DFT results

surface step MoO2Cl2* + Si* → MoO2Cl* + SiCl* on an Mo(321) slab carrying 5.4 preadsorbed Si atoms per nm², supercell area of 1.11 nm² by harmonic transition-state theory on optB88-vdW//rev-vdW-DF2 (remark: the same calculation in rev-vdW-DF2 missed its lab check on clean surfaces' barriers; it may split as it lands; the barrier may be too low, as DFT didn't follow the whole path; may be too fast, as any rise to the separated fragments isn't counted) => common logarithm of the rate constant of the forward reaction in s⁻¹ per site, at 200 °C and unit coverages 2.5, common logarithm of the rate constant of the forward reaction in s⁻¹ per site, at 300 °C and unit coverages 4.2, common logarithm of the rate constant of the forward reaction in s⁻¹ per site, at 400 °C and unit coverages 5.5
single interstitial Ti atom in a-HfO2, total cell charge 0, mean over cells of the lowest-energy site by r2SCAN (remark: this method missed its lab check; a learned potential made the glass; an electronic state is unsure) => distance from Ti to its nearest neighbor 2.02 Å
hexagonal lanthanum oxide, Zn incorporated on the La sublattice (Zn_La), charge +2, spin 3/2, about C3v symmetry, nucleus: O with 1 Zn at 2.00 Å and 3 La at 2.43 to 2.61 Å, 3.13 Å from the atom with the most spin, mean of 3 alike by r²SCAN on HSE06 geometries (remark: a lower, rearranged state exists; the ground state is unsure) => CQ(¹⁷O) -2.62 MHz, Voronoi spin population of the atom 0.090 electrons
ZrSi2 (zirconium disilicide) (Cmcm), Cu in an interstitial position (Cu_i) by optB86b-vdW on r²SCAN geometries (remark: not checked against measurements) => heat of solution of Cu from bulk copper 0.74 eV
Si3H8* + Cl* → SiH3SiH2SiH2* + HCl* on TaSi2(10-12) (Si termination, precovered with 7.9 Cl per nm²), supercell area of 1.53 nm² by optB88-vdW//rev-vdW-DF2 (remark: the same calculation in rev-vdW-DF2 missed its lab check on clean surfaces' barriers; the layer has a lower arrangement that the search missed; the barrier may be too high, as the path starts above the reactants' lowest state; the surface itself rearranges; the layer rearranges into a higher form than its reference, and a lower one may exist; may include a further rebuilding of the surface; the clean surface was searched harder than the layer; it binds differently on the clean surface; the clean surface's value is doubtful) => change in apparent activation energy relative to the clean surface, both measured from the gas phase 2.84 eV
amorphous In-Ga-Zn oxide (In:Ga:Zn = 1:1:2), O atom (bonded to 1 Ga and 2 Zn; 3.51 Å from the defect) at an O vacancy (charge 0; the missing O was bonded to 1 In, 1 Ga and 2 Zn; nearest metals Zn at 1.8 Å, In at 1.9 Å, Zn at 1.9 Å, Ga at 2.5 Å and Zn at 3.4 Å) by r2SCAN (remark: such values missed their lab check; a learned potential made the glass) => ¹⁷O QCC (C_Q) 4.35 MHz, asymmetry ηQ of the quadrupole coupling tensor 0.31
vapor-phase ligand metathesis of Hf(CH3O)2(CH3)2 with Al(CH3)3 giving Hf(CH3O)(CH3)3 and Al(CH3O)(CH3)2 by ωB97M-V//ωB97X-D3(BJ) (remark: not checked against measurements) => ΔH_rxn at 298 K 47.9 kJ/mol, ΔG of reaction at 100 °C and 1 bar 45.2 kJ/mol, ΔG of reaction at 200 °C and 1 bar 44.2 kJ/mol, ΔG of reaction at 300 °C and 1 bar 43.1 kJ/mol, ΔG of reaction at 400 °C and 1 bar 42.0 kJ/mol
fluorine-terminated m-HfO2(001) with a bridging F density of 7.6 nm⁻², C atom (bonded to 3 C and Ru; one of 2 alike) of intact adsorbed Ru(EtCp)2, at a coverage of 0.95/nm² by PBEsol ΔSCF on r²SCAN+rVV10 geometries (remark: its lab check passed, but had no case like this; one of several forms of this termination; the surface is metastable, as it has a lower form) => C 1s core-level binding energy (CLBE, from the surface's pre-adsorption vacuum level, aligned to one measured peak) 290.12 eV
α-Al2O3 (R-3c), C on O's site, net spin 0 μB at charge +2 and 1 μB at charge +1 by HSE06 (remark: it has rearranged away from the named sites; one charge is never the lowest (negative U)) => (+1/+2) defect level above the top of the valence band 2.86 eV, (+1/+2) defect level below the bottom of the conduction band 5.25 eV
amorphous MgAl2O4, one Ar atom, at one cell's lowest site, centred 2.36 Å from the nearest atom of the undisturbed glass, closest contact Ar to Mg 2.55 Å by r²SCAN on r²SCAN+rVV10 geometries (remark: not checked against measurements; a learned potential made the glass; bonds of the glass change) => ΔE_sol (free gas → dissolved state, negative if exothermic) 0.99 eV
non-crystalline In-Ga oxide of metal composition In:Ga = 2:1, Ga atom (with a share of the trapped electrons; neighbours O at 1.88, 1.92 and 1.96 Å; nearest metal In at 2.77 Å; 1.6 Å from the defect) at an O vacancy (charge 0; the missing O was bonded to 2 In and 1 Ga; nearest metals Ga at 1.6 Å, In at 2.0 Å, In at 2.6 Å, In at 3.1 Å and In at 3.4 Å) by r2SCAN (remark: such values missed their lab check; a learned potential made the glass) => ⁷¹Ga NMR quadrupolar coupling parameter C_Q -15.8 MHz, asymmetry ηQ of the quadrupole coupling tensor 0.66
Ni2Al3 (P-3m1), V on Al's site, the lowest of the inequivalent sites, rich limits set by the pure elements or spontaneous vacancies, ignoring other compounds by r2SCAN (remark: not checked against measurements) => solution energy of V under Ni-rich conditions, relative to bulk V 0.51 eV, solution energy of V under Al-rich conditions, relative to bulk V 1.58 eV
β-gallium oxide, S incorporated on the O sublattice adjacent to H in an interstitial position (S_O–H_i), O site with 3 Ga ligands, mean bond length 1.91 Å, net spin moment 1 μB when the charge is +2 and 0 μB when it is +1 by DD-r²SCAN (remark: one charge is never the lowest (negative U); the pair isn't bound at some charges; such values missed their lab check) => spectral width of the emission at T = 0 K (e⁻ capture, initial q = +2) 0.51 eV
single N atom inserted into amorphous Ru80P20, single cell, highest saddle along the lowest-barrier percolating path, neighbours Ru at 1.87, 1.89, 1.95, 2.00 Å, no ZPE by PBEsol on rescaled r²SCAN geometries (remark: not checked against measurements; for H in metallic glasses such barriers are mostly above the measured ones; a learned potential made the glass) => per-atom activation energy of the permeation coefficient with N2 gas as the reference state 1.64 eV, diffusion barrier 1.55 eV
gas-phase dissociative electron attachment e⁻ + Cu(acac)(py) → Cu(py) + acac⁻, acac: acetylacetonato, py: pyridine by B2GP-PLYP-D3(BJ)//ωB97X-D3(BJ) (remark: not checked against measurements) => Eth (thermochemical, 0 K) 1.52 eV
zinc-blende CdTe (F-43m), Cl on Te's site next to P on Te's site, charge 0, atom: Cd with 1 P at 2.47 Å and 2 Te at 2.83 Å, 2.5 Å from the defect by HSE06 ΔSCF on r²SCAN geometries (remark: such values missed their lab check, which had only other elements) => Cd 3d BE shift vs. pristine crystal 0.06 eV
otherwise hydrogen-terminated Si(110) surface, band of the bend of SiH bonded to three Si (the lower in wavenumber of 2 such; one mode per cell) beside the reacting site before the step SiH3CH3(g) → SiH2CH3* + H* (at two bonded surface atoms (bare Si and bare Si)), 1.3 nm² surface cell by r²SCAN+rVV10 => harmonic vibrational wavenumber ν̃ 588 cm⁻¹, harmonic frequency ω of the deuterated analog (D for H) 431 cm⁻¹
the reaction Si2Cl6* → 2 SiCl3* on Co/Si-terminated CoSi(100) precovered with 1.9 (EtCp) per nm², 1.56 nm² cell by RPBE//rev-vdW-DF2 (remark: the barrier may be far too high, as the top wasn't joined to the reactant; no saddle, as the path falls straight to the products; the reactant is unbound in this method, so this means little) => barrier along the proposed path, relative to the adsorbed reactant 1.57 eV
initially clean monoclinic WO3(001) with 0.9 O per nm² each replaced by 2 F, 1.08 nm² supercell by r²SCAN+rVV10 (remark: from a provisional projection) => average F-W ICOHP for added F bonded to 2 W (at least one of them more than 0.6 Å above the F) -3.25 eV, mean ICOBI per F–W bond for added F coordinated to 2 W and lying more than 0.6 Å below at least one of them 0.33
pristine (10-10) facet of β-phase Si3N4, C atom (in C6H17HfN3; bonded to 3 H and N; 4.6 Å above the adsorbate-free surface's top heavy atom; one of 3 alike) of reacted Hf(NMe2)4 (split into C6H17HfN3 (on N and Si), H (on N) and C2H6N (on Si)), at a coverage of 0.76/nm² by r²SCAN ΔSCF on r²SCAN+rVV10 geometries (remark: its lab check passed, but had no case like this; other products may be lower) => C 1s core-level binding energy (CLBE, from the surface's pre-adsorption vacuum level, aligned to one measured peak) 292.38 eV
amorphous In-Ga-Zn oxide (In:Ga:Zn = 10:1:1), O atom (bonded to 2 In, 1 Ga and 1 Zn; to 3 In and 1 Ga without the defect; 2.40 Å from the defect) at an O vacancy holding two H (charge +2; as one H on metal and a hydroxyl; the missing O was bonded to 2 Ga and 1 Zn; nearest metals Ga at 1.8 Å, Zn at 1.9 Å, Ga at 2.8 Å, Ga at 3.2 Å and In at 3.5 Å) by LAK on r²SCAN geometries (remark: such values missed their lab check; a learned potential made the glass; the sign means little, as η is near 1) => ¹⁷O QCC (C_Q) -1.78 MHz
non-crystalline In-Zn oxide of metal composition In:Zn = 5:1, O atom (neighbours In at 2.01 Å (which has 5 O), In at 2.02 Å (6 O), In at 2.08 Å (6 O); 2.73 Å from the defect) at interstitial H (charge -1; as H on metal; nearest metals In at 1.9 Å, In at 1.9 Å, In at 3.1 Å, In at 3.3 Å and Zn at 3.4 Å) by LAK ΔSCF on r²SCAN geometries (remark: not checked against measurements; a learned potential made the glass; usually not the lowest form at this charge; without the cell's charged background, about 0.2 eV higher per unit of positive charge) => core-electron binding energy shift ΔCEBE of O 1s from the O mean in the defect-free film -0.67 eV
formation of solid RhAl from RhCl(CO)2(g) and 2 Al(CH3)3(g) with release of Al(CH3)2Cl(g), 2 CO(g) and 4 CH3(g) by r²SCAN+rVV10//rev-vdW-DF2 (remark: this method missed its lab check, putting depositions too far uphill) => electronic contribution to the reaction energy 3.44 eV, Gibbs free energy of reaction at 200 °C and 1 bar partial pressure of each gas 0.60 eV, Gibbs free energy of reaction at 300 °C and 1 bar partial pressure of each gas 0.10 eV, Gibbs free energy of reaction at 400 °C and 1 bar partial pressure of each gas -0.40 eV
single Co adatom on the Ta(100) surface by PBEsol (remark: the same calculation in r2SCAN+rVV10 missed its lab check on barriers) => adatom migration barrier for hopping in the most favourable direction 1.301 eV